DFT results

Compound; System; Theory; Remark; ¹⁷O quadrupole coupling constant (C_Q) [MHz]
non-crystalline In–Ga–Zn oxide with [In]:[Ga]:[Zn] = 1:4:1; "O atom (bonded to 2 Ga and 1 Zn; 3.82 Å from the defect) at an O vacancy (charge +2; the missing O was bonded to 2 Ga and 1 Zn; nearest metals Ga at 2.1 Å, Ga at 2.4 Å, Ga at 2.8 Å, Ga at 3.0 Å and Zn at 3.2 Å)"; LAK on r²SCAN geometries; "such values missed their lab check; a learned potential made the glass"; 4.39